Calculated properties

- RbHS(100) surface in Cmcm, 9.8 Å thick: HSE EA 1.12 eV